A Ni interstitial defect in 4H-SiC was studied in r²SCAN with HSE06 band edges (remark: a lower state may be missing; less sure for a partly filled d or f shell; a charge may not be stable; the host's gap may be too narrow), where its transition level above valence band (+2/+1) equals 0.29 eV and its transition level below conduction band (+2/+1) equals 2.85 eV.
zinc cluster (n = 3) on a bare monoclinic-phase HfO<sub>2</sub>(-111) substrate (lowest-energy isomer identified, without surface reaction) was studied in rev-vdW-DF2 (remark: the same calculation in r2SCAN+rVV10 missed its lab check), where its binding energy per atom against isolated adatoms (positive if bound) equals 0.11 eV, its energy to detach one atom as an isolated adatom equals 0.27 eV, its energy per atom relative to the bulk metal equals 0.74 eV and its binding energy per atom against free atoms (positive if bound) equals 0.37 eV.
Within ωB97M-V//ωB97X-D3(BJ), the reaction Mo(CO)5(N2)(g) → Mo(CO)4(N2)(g) + CO(g) (remark: not checked against measurements) is found to have a bond dissociation energy at 0 K of 1.52 eV.
Within r²SCAN with semicore states, a Ga atom (bonded to 4 O at 1.82 to 1.91 Å) in amorphous phase of In-Ga-Zn-O with 1:1:2 cation stoichiometry (no defects, quench #4) (remark: such values missed their lab check; a learned potential made the glass) is found to have a quadrupole coupling C_Q of ⁷¹Ga of 20.7 MHz.
the OH⁺ + La(OH)<sub>2</sub> + 2e⁻ fragmentation channel of gas-phase La(OH)<sub>3</sub> under electron impact was studied in B2GP-PLYP-D3(BJ)//ωB97X-D3(BJ) (remark: not checked against measurements), where its thermochemical threshold energy at 0 K equals 18.08 eV.
An ordered monolayer of the thiol C12H26S (R-SH → RS* + ½ H2, R = dodecyl) on clean Ru(0001) (5.29 × 10¹⁴ molecules/cm², 1 per cell) was studied in rev-vdW-DF2 (remark: this kind of calculation missed its lab check; such tilts were far too large), where its tilt of the tails from the surface normal equals 2 degrees.
gaseous MoF2(NH2)⁻ (triplet, anion of: amidodifluoromolybdenum) was studied in ωB97M-V//ωB97X-D3(BJ) (remark: a ground state's spin is unsure), where its electronic energy of the quintet relative to the triplet equals 0.12 eV.
the gas-phase reaction cod → cyclo[CH2CH2CHCHCH2CHCHCH] + H (cod: 1,5-cyclooctadiene) was studied in a collision-limit estimate on CCSD(T)//PBE0-D3(BJ) with Lindemann falloff (remark: not checked against measurements), where its log10 of an upper bound on the rate constant in s⁻¹ (300 °C, in 100 Pa of N2) equals -15.3.
Within RPBE//rev-vdW-DF2, an adsorbed OH layer on the Si-terminated (210) surface of TiSi (lattice constants b < c < a) (supercell area of 0.97 nm²) (remark: not checked against measurements; at best metastable in rev-vdW-DF2) is found to have a mean formation energy per adsorbate (8.2 per nm², against H2O(g) and H2(g)) of -0.45 eV and a mean formation energy per adsorbate (10.3 per nm², against H2O(g) and H2(g)) of -0.38 eV.
Within r²SCAN, a Zn atom (bonded to 5 O; 3.53 Å from the defect) at an O vacancy (charge 0; the missing O was bonded to 1 In, 1 Ga and 2 Zn; nearest metals Zn at 1.7 Å, In at 1.7 Å, Ga at 2.0 Å, Zn at 2.4 Å and Zn at 3.5 Å) in amorphous phase of In-Ga-Zn-O with 2:1:3 cation stoichiometry (remark: not checked against measurements; a learned potential made the glass; it may ionize in a larger cell; includes a lasting rearrangement of the glass; with the core hole its sign may differ) is found to have an initial-state Zn 1s binding-energy shift (relative to its element's mean in the defect-free film) of 0.12 eV and an initial-state Zn 1s binding-energy shift (relative to the same atom without the defect) of -0.09 eV.
the Σ51 (551)[1-10] symmetric tilt grain boundary in rock-salt HfN was studied in r²SCAN (remark: a lower structure may exist), where its radius of the largest interstitial hole, to the nearest nucleus equals 2.25 Å.
Within PBEsol + Landauer transport, manganese impurity at the Σ5 (210)[001] symmetric tilt boundary in fcc rhodium (replacing Rh, 1.24 solute atoms per nm²) (remark: the same calculation in r2SCAN missed its lab check on pure metals' clean boundaries; what a magnetic solute adds depends strongly on the functional; may not be converged) is found to have a specific resistance of one spin channel alone (spin up) of 0.693 fΩ m² and a specific resistance of one spin channel alone (spin down) of 0.735 fΩ m².